First-principles data

We ran r2SCAN+rVV10 on the niobium selenide Nb2Se9 in P-1 (300 K) and found that its frequency below which heat is carried in 100 nm grains (50%) is 32 cm-1 and its frequency below which heat is carried in 100 nm grains (90%) is 65 cm-1.
We ran r²SCAN on Ca3TaN3 in Cmcm (at 300 K) and found that its frequency below which heat is carried in 100 nm grains (50%) is 81 cm-1 and its frequency below which heat is carried in 100 nm grains (90%) is 263 cm-1.
We ran r²SCAN on cristobalite-type boron orthophosphate (300 K) and found that its frequency below which heat is carried in 100 nm grains (50%) is 172 cm-1 and its frequency below which heat is carried in 100 nm grains (90%) is 347 cm-1.
When the nickel vanadium oxide NiVO4 in C2/m (600 K) is calculated with r2SCAN+U, the frequency below which heat is carried in 100 nm grains (50%) is 101 cm-1 and the frequency below which heat is carried in 100 nm grains (90%) is 335 cm-1.
We ran r²SCAN on Tb2O(SeO3)2 in P42/ncm (at 600 K) and found that its frequency below which heat is carried in 100 nm grains (50%) is 62 cm-1 and its frequency below which heat is carried in 100 nm grains (90%) is 487 cm-1.
When Co3B7O13I in R3c (600 K) is calculated with r2SCAN+U, the frequency below which heat is carried in 100 nm grains (50%) is 113 cm-1 and the frequency below which heat is carried in 100 nm grains (90%) is 572 cm-1.
When PdCrSbO6 in P42nm (at 300 K) is calculated with r2SCAN+U, the frequency below which heat is carried in 100 nm grains (50%) is 123 cm-1 and the frequency below which heat is carried in 100 nm grains (90%) is 264 cm-1.
When AgIn2PSe2 in I-4m2 (300 K) is calculated with r2SCAN+rVV10, the frequency below which heat is carried in 100 nm grains (50%) is 56 cm-1 and the frequency below which heat is carried in 100 nm grains (90%) is 143 cm-1.